{"compound": "In3AlSb4", "space_group": "Cm", "method": "r2SCAN", "lattice parameter along the a axis [Å]": 29.92, "length of lattice vector b [Å]": 4.576, "unit-cell edge length c [Å]": 7.902, "density ρ [g/cm3]": 5.290, "mean NN distance [Å]": 2.756, "conventional unit-cell parameter β [deg]": 94.98}
{"compound": "V₃Fe₂Si", "space_group": "Fd3̄m", "method": "PBE", "lattice parameter along the a axis [Å]": 10.57}
{"compound": "Mn₅CuSe₆", "space_group": "R3̄", "method": "PBE", "remark": "not the ground state", "lattice parameter along the a axis [Å]": 6.636, "density ρ [g/cm3]": 6.013, "mean NN distance [Å]": 2.646}
{"compound": "K₂Na₃Ag₃Se₄", "space_group": "Cm", "system": "biaxially strained by -1% in the (001) plane", "method": "PBE", "lattice parameter along the a axis [Å]": 17.45, "length of lattice vector b [Å]": 4.593, "unit-cell edge length c [Å]": 9.848, "density ρ [g/cm3]": 3.804, "mean NN distance [Å]": 2.765, "minimum first-shell coordination distance d_min of Se [Å]": 2.487}